The reaction Si-H* + B2H6 → Si-B2H5* + H2 on Si<sub>0.5</sub>Ge<sub>0.5</sub>(100)(2×1) at 1 ML H coverage (one H on each dimer atom) (lateral cell area: 1.22 nm²) was studied in rev-vdW-DF2//r²SCAN+rVV10 (remark: not checked against measurements; one random arrangement of the alloy), where its final-state energy with products adsorbed, relative to reactants at infinite separation equals -0.10 eV, its overall energy change of reaction from isolated reactants to isolated products equals -0.05 eV and its gaseous product desorption energy equals 0.05 eV.

Within r²SCAN+rVV10, the reaction CoCp(CO)2 → Co(CO)2* + C5H5* (CoCp(CO)2 = dicarbonyl(cyclopentadienyl)cobalt) at a full inhibitor layer of acetylacetone (enol) (bound by Hacac → C5H7O2* + ½ H2; 2.7 per nm²) on clean Co(0001) (lateral cell area: 1.47 nm²) (remark: not checked against measurements; the inhibitors move aside, over an unknown barrier) is found to have a final-state energy with products adsorbed, relative to reactants at infinite separation of 0.76 eV.

Within rev-vdW-DF2//r²SCAN+rVV10, the reaction N-H* + RuO4 → N-RuO3(OH)* on β-Si3N4(0001) with 6.0 Cl and 6.0 NH per nm² (1.50 nm² cell) (remark: not checked against measurements) is found to have a final-state energy with products adsorbed, relative to reactants at infinite separation of 2.71 eV.

The reaction RuCp2 → C10H9Ru* + H* (by C-H scission; RuCp2 = bis(cyclopentadienyl)ruthenium) on clean NiSi(010) (Pnma setting, b the shortest axis) (lateral cell area: 1.13 nm²) was studied in rev-vdW-DF2//r²SCAN+rVV10 (remark: not checked against measurements; the slab has a lower form), where its final-state energy with products adsorbed, relative to reactants at infinite separation equals -1.38 eV.

The reaction [C6H6N]* + MoO2Cl2 → Cl* + [C6H6N]MoO2Cl at a full inhibitor layer of aniline (bound by aniline + OH* → C6H6N* + H2O; 4.9 per nm²), less one molecule per cell, on hydroxylated wurtzite ZnO(0001), with 5.6 bridging OH per nm² (1.44 nm² cell) was studied in optB88-vdW//r²SCAN+rVV10 (remark: not checked against measurements; the polar slab has an unscreened field), where its final-state energy with products adsorbed, relative to reactants at infinite separation equals -0.52 eV and its overall energy change of reaction from isolated reactants to isolated products equals 0.20 eV.

The reaction O-H* + HfCp(OMe)3 → O-Hf(OMe)3* + CpH (HfCp(OMe)3 = (cyclopentadienyl)trimethoxohafnium) on disordered RuO2 layer on Ru(0001), with 3.8 OH per nm² (a model of ruthenium's native oxide) (1.57 nm² cell) was studied in RPBE//r²SCAN+rVV10 (remark: not checked against measurements; its electronic state is in doubt; one patch of a glass that a learned potential made; other bonds change too), where its overall energy change of reaction from isolated reactants to isolated products equals 0.97 eV and its gaseous product desorption energy equals -0.48 eV.

The reaction O-H* + MoCl5 → O-MoCl4* + HCl on hydroxylated hexagonal La<sub>2</sub>O<sub>3</sub>(0001) (10.0 OH/nm²) (lateral cell area: 1.20 nm²) was studied in rev-vdW-DF2//r²SCAN+rVV10 (remark: not checked against measurements; the slab has a lower form; the surface has many forms, and lower ones may exist), where its final-state energy with products adsorbed, relative to reactants at infinite separation equals -2.60 eV, its overall energy change of reaction from isolated reactants to isolated products equals -2.48 eV and its gaseous product desorption energy equals 0.12 eV.

Within HSE06-D3(BJ)//r²SCAN+rVV10, the reaction [C4H9S]* + Ru(tmm)(CO)3 → [C4H9S]Ru(tmm)(CO)2* + CO (Ru(tmm)(CO)3 = tricarbonyl(trimethylenemethane)ruthenium) at a full inhibitor layer of butanethiol (bound by BuSH + F* → C4H9S* + HF; 4.2 per nm²), less one molecule per cell, on amorphous HfO<sub>2</sub> bearing 6.7 fluorine atoms per square nanometer (lateral cell area: 1.19 nm²) (remark: not checked against measurements; one patch of a glass that a learned potential made; the slab has a lower form) is found to have a final-state energy with products adsorbed, relative to reactants at infinite separation of 0.60 eV.

The reaction Mo(PhEt)2 → Mo(PhEt)* + PhEt (Mo(PhEt)2 = bis(ethylbenzene)molybdenum) on amorphous SiO<sub>2</sub> surface with a Si-CH<sub>3</sub> density of 4.1 nm⁻² (lateral cell area: 1.45 nm²) was studied in r²SCAN+rVV10 (remark: not checked against measurements; may include the release of crowding strain; one patch of a glass that a learned potential made; the slab may have a lower form), where its overall energy change of reaction from isolated reactants to isolated products equals 2.26 eV.

Within HSE06-D3(BJ)//r²SCAN+rVV10, the reaction [C5H4N]H* + MoCl5 → [C5H4N]MoCl4* + HCl at a full inhibitor layer of pyridine (bound by pyridine → C5H4N* + H*; 2.0 per nm²) on amorphous MoO3 with 4.1 OH per nm² (a model of molybdenum's native oxide) (1.46 nm² cell) (remark: not checked against measurements; its electronic state is in doubt; may be too low, as electrons probably enter the slab's coarsely sampled conduction band; one patch of a glass that a learned potential made) is found to have an overall energy change of reaction from isolated reactants to isolated products of -1.67 eV.

Within optB88-vdW//r²SCAN+rVV10, the reaction Si-H* + MoOCl4 → Si-(MoOCl4·H)* on (NH<sub>2</sub> + H)/Si(100)-(2×1) (1 NH<sub>2</sub> and 1 H per dimer, all NH<sub>2</sub> on the same side of the row) (lateral cell area: 1.18 nm²) (remark: not checked against measurements) is found to have a final-state energy with products adsorbed, relative to reactants at infinite separation of -0.90 eV.

The reaction Al(iBu)3 → Al(iBu)2* + iBu* (Al(iBu)3 = triisobutylaluminium) on clean Cu(111) (lateral cell area: 1.48 nm²) was studied in RPBE//r²SCAN+rVV10 (remark: not checked against measurements), where its final-state energy with products adsorbed, relative to reactants at infinite separation equals 0.96 eV.

The reaction C4H11O3Si* + H2 → Si(nBu)(OH)3 + H* at a full inhibitor layer of butyltrihydroxysilane (bound by Si(nBu)(OH)3 → SiC4H11O3* + ½ H2; 5.4 per nm²) on clean W(110) (lateral cell area: 1.48 nm²) was studied in r²SCAN+rVV10 (remark: this method missed its lab check on layers' densities and losses), where its final-state energy with products adsorbed, relative to reactants at infinite separation equals 1.05 eV, its overall energy change of reaction from isolated reactants to isolated products equals 2.57 eV, its ΔE<sub>rxn</sub> (separated reactants → separated products, surface annealed) equals 2.13 eV and its gaseous product desorption energy equals 1.52 eV.

Within optB88-vdW//r²SCAN+rVV10, the reaction Ge-H* + MoOCl4 → Ge-(MoOCl4·H)* on Ge(100) (2×1) reconstructed surface with every dimer atom capped by one H (lateral cell area: 1.28 nm²) (remark: not checked against measurements) is found to have a final-state energy with products adsorbed, relative to reactants at infinite separation of -0.28 eV.

The reaction Ru(CO)3(dmbd·H)* + H2 → RuH(CO)3* + dmbd·H2 on amorphous WO3 with 4.1 OH per nm² (a model of tungsten's native oxide), carrying the product of O-H* + Ru(dmbd)(CO)3 → O-Ru(CO)3(dmbd·H)* (1.46 nm² cell) was studied in optB88-vdW//r²SCAN+rVV10 (remark: not checked against measurements; one patch of a glass that a learned potential made), where its overall energy change of reaction from isolated reactants to isolated products equals 0.04 eV.

The reaction [C6H6N]* + Hf(MeCp)2Me2 → Me* + [C6H6N]Hf(MeCp)2Me* (Hf(MeCp)2Me2 = dimethylbis(methylcyclopentadienyl)hafnium) at a full inhibitor layer of aniline (bound by aniline → C6H6N* + ½ H2; 1.9 per nm²), less one molecule per cell, on clean Ru(0001) (lateral cell area: 1.57 nm²) was studied in rev-vdW-DF2//r²SCAN+rVV10 (remark: not checked against measurements), where its final-state energy with products adsorbed, relative to reactants at infinite separation equals -1.59 eV.